orthorhombic As2Ga3P [Imm2], light: lamp, lifetime: 1, gap: HSE06, bands: semilocal, shift: 0.1
functional: AMSET (on r2SCAN's bands)
remark: with an input set by hand
electron mobility μ_n in the solar cell: 4722.3 cm2/V·s
hole mobility μ_p in the solar cell: 384.2 cm2/V·s

stannite copper magnesium tin sulfide, light: sun, lifetime: 1, gap: G0W0, bands: semilocal
functional: AMSET (on r2SCAN's bands)
electron mobility μ_n in the solar cell: 516.9 cm2/V·s
hole mobility μ_p in the solar cell: 41.5 cm2/V·s

tetragonal O11Pb9Ti [P4]
functional: AMSET (on r2SCAN's bands)
electron mobility μ_n in the solar cell: 77.6 cm2/V·s
hole mobility μ_p in the solar cell: 6.0 cm2/V·s

monoclinic Ga2N4SnZn [Pc]
functional: AMSET (on r2SCAN's bands)
electron mobility μ_n in the solar cell: 1890.3 cm2/V·s
hole mobility μ_p in the solar cell: 60.1 cm2/V·s

Ca2MgZnAs2Cl2 [P3m1], light: 450, lifetime: 1, gap: HSE06, bands: semilocal
functional: AMSET (on r2SCAN's bands)
electron mobility μ_n in the solar cell: 127.4 cm2/V·s
hole mobility μ_p in the solar cell: 32.6 cm2/V·s

tetragonal CdInLiTe4Zn [I-4], light: lamp, lifetime: 1, gap: HSE06, bands: semilocal, shift: -0.07
functional: AMSET (on r2SCAN's bands)
remark: with an input set by hand
electron mobility μ_n in the solar cell: 280.0 cm2/V·s
hole mobility μ_p in the solar cell: 39.9 cm2/V·s

rhombohedral ordered Ga0.8Al0.2As [R3m]
functional: AMSET (on r2SCAN's bands)
electron mobility μ_n in the solar cell: 5485.0 cm2/V·s
hole mobility μ_p in the solar cell: 332.4 cm2/V·s

tetragonal GaLiP4Sn2 [I-4], light: lamp, lifetime: 1, gap: HSE06, bands: semilocal
functional: AMSET (on r2SCAN's bands)
electron mobility μ_n in the solar cell: 636.6 cm2/V·s
hole mobility μ_p in the solar cell: 134.0 cm2/V·s

orthorhombic Cd2MgTe3 [Cmc2_1], light: lamp, lifetime: 1, gap: HSE06, bands: semilocal
functional: AMSET (on r2SCAN's bands)
electron mobility μ_n in the solar cell: 289.5 cm2/V·s
hole mobility μ_p in the solar cell: 23.4 cm2/V·s

tetragonal AlAs4GaMgSn [I-4], light: sun, lifetime: 1, gap: G0W0, bands: semilocal
functional: AMSET (on r2SCAN's bands)
electron mobility μ_n in the solar cell: 2068.7 cm2/V·s
hole mobility μ_p in the solar cell: 155.4 cm2/V·s

monoclinic BeIn4Te9Zn2 [C2], light: sun, lifetime: 1, gap: HSE06, bands: semilocal
functional: AMSET (on r2SCAN's bands)
electron mobility μ_n in the solar cell: 68.1 cm2/V·s
hole mobility μ_p in the solar cell: 84.6 cm2/V·s

orthorhombic tin monoxide [Pmn2_1]
functional: AMSET (on r2SCAN's bands)
electron mobility μ_n in the solar cell: 126.4 cm2/V·s
hole mobility μ_p in the solar cell: 29.5 cm2/V·s

tetragonal As2BaGaLiO5Sc2Sr2 [I-4m2], light: sun, lifetime: 1, gap: G0W0, bands: semilocal
functional: AMSET (on r2SCAN's bands)
electron mobility μ_n in the solar cell: 35.4 cm2/V·s
hole mobility μ_p in the solar cell: 14.4 cm2/V·s

tetragonal ordered Hg0.25Zn0.75Se [I-42m], light: lamp, lifetime: 1, gap: HSE06, bands: semilocal, shift: 0.18
functional: AMSET (on r2SCAN's bands)
remark: with an input set by hand
electron mobility μ_n in the solar cell: 462.3 cm2/V·s
hole mobility μ_p in the solar cell: 29.3 cm2/V·s

Al2SbAs [P-4m2]
functional: AMSET (on r2SCAN's bands)
electron mobility μ_n in the solar cell: 1153.8 cm2/V·s
hole mobility μ_p in the solar cell: 408.6 cm2/V·s

orthorhombic CdGe2MgP4 [P222_1]
functional: AMSET (on r2SCAN's bands)
electron mobility μ_n in the solar cell: 256.7 cm2/V·s
hole mobility μ_p in the solar cell: 310.0 cm2/V·s

orthorhombic CuGaSSe2Zn [C222], light: 638, lifetime: 1, gap: HSE06, bands: semilocal
functional: AMSET (on r2SCAN's bands)
electron mobility μ_n in the solar cell: 670.8 cm2/V·s
hole mobility μ_p in the solar cell: 33.7 cm2/V·s

tetragonal ordered In0.375Al0.625As [P-4], light: lamp, lifetime: 1, gap: HSE06, bands: semilocal
functional: AMSET (on r2SCAN's bands)
electron mobility μ_n in the solar cell: 1568.0 cm2/V·s
hole mobility μ_p in the solar cell: 145.9 cm2/V·s

monoclinic lead chromate, light: 405, lifetime: 1, gap: HSE06, bands: semilocal
functional: AMSET (on r2SCAN's bands)
electron mobility μ_n in the solar cell: 5.7 cm2/V·s
hole mobility μ_p in the solar cell: 5.0 cm2/V·s

Ba4P2S [I-42d], light: lamp, lifetime: 1, gap: HSE06, bands: semilocal
functional: AMSET (on r2SCAN's bands)
electron mobility μ_n in the solar cell: 21.1 cm2/V·s
hole mobility μ_p in the solar cell: 9.0 cm2/V·s

monoclinic Ag2In2STe3 [C2]
functional: AMSET (on r2SCAN's bands)
electron mobility μ_n in the solar cell: 968.0 cm2/V·s
hole mobility μ_p in the solar cell: 70.7 cm2/V·s

orthorhombic lithium indium diselenide [Pmc2_1]
functional: AMSET (on r2SCAN's bands)
electron mobility μ_n in the solar cell: 146.4 cm2/V·s
hole mobility μ_p in the solar cell: 14.6 cm2/V·s

tetragonal AsCdOY [P4/nmm], light: lamp, lifetime: 1, gap: HSE06, bands: semilocal, shift: 0.3
functional: AMSET (on r2SCAN's bands)
remark: with an input set by hand
electron mobility μ_n in the solar cell: 107.0 cm2/V·s
hole mobility μ_p in the solar cell: 28.8 cm2/V·s

tetragonal InNaTe2 [I-42d], light: 520, lifetime: 1, gap: HSE06, bands: semilocal
functional: AMSET (on r2SCAN's bands)
electron mobility μ_n in the solar cell: 94.5 cm2/V·s
hole mobility μ_p in the solar cell: 24.6 cm2/V·s

monoclinic As2Ba4Te [Cc], light: 638, lifetime: 1, gap: HSE06, bands: semilocal
functional: AMSET (on r2SCAN's bands)
electron mobility μ_n in the solar cell: 16.4 cm2/V·s
hole mobility μ_p in the solar cell: 20.7 cm2/V·s

rhombohedral AlAs7Ga6 [R3], light: sun, lifetime: 1, gap: HSE06, bands: semilocal
functional: AMSET (on r2SCAN's bands)
electron mobility μ_n in the solar cell: 5267.3 cm2/V·s
hole mobility μ_p in the solar cell: 311.6 cm2/V·s

monoclinic SSiTe [Cc], light: 450, lifetime: 1, gap: HSE06, bands: semilocal
functional: AMSET (on r2SCAN's bands)
electron mobility μ_n in the solar cell: 61.9 cm2/V·s
hole mobility μ_p in the solar cell: 49.6 cm2/V·s

rhombohedral Cs8O12Pb7Zn [R3], light: 450, lifetime: 1, gap: HSE06, bands: semilocal
functional: AMSET (on r2SCAN's bands)
electron mobility μ_n in the solar cell: 36.1 cm2/V·s
hole mobility μ_p in the solar cell: 21.1 cm2/V·s

tetragonal Bi2Sr4Te [I-42d], light: sun, lifetime: 1, gap: HSE06, bands: semilocal
functional: AMSET (on r2SCAN's bands)
electron mobility μ_n in the solar cell: 11.4 cm2/V·s
hole mobility μ_p in the solar cell: 70.2 cm2/V·s

InAl3As4 [P-43m]
functional: AMSET (on r2SCAN's bands)
electron mobility μ_n in the solar cell: 231.1 cm2/V·s
hole mobility μ_p in the solar cell: 104.2 cm2/V·s

triclinic I2Te2Th [P-1], light: 520, lifetime: 1, gap: HSE06, bands: semilocal
functional: AMSET (on r2SCAN's bands)
electron mobility μ_n in the solar cell: 5.1 cm2/V·s
hole mobility μ_p in the solar cell: 3.2 cm2/V·s

orthorhombic AlAs2GaSeZn [Pmn2_1]
functional: AMSET (on r2SCAN's bands)
electron mobility μ_n in the solar cell: 1326.3 cm2/V·s
hole mobility μ_p in the solar cell: 204.7 cm2/V·s